DFT results

| compound | space group | functional | me* [m_0] |
|---|---|---|---|
| ZnCdMg2O4 | P4mm, #99 | r2SCAN | 0.28 |